DFT results

Q: What does DFT (r2SCAN) give for barium ruthenium antimonide (BaRu₂Sb₂) [I4/mmm, no. 139]?
A: The cell volume per atom is 25 Å3/atom.

Q: What does DFT (LDA) give for Ti2As2TeSe [Imm2]?
A: The electronic density of states near the Fermi level (within about 0.4 eV) is 0.224 states/eV per atom.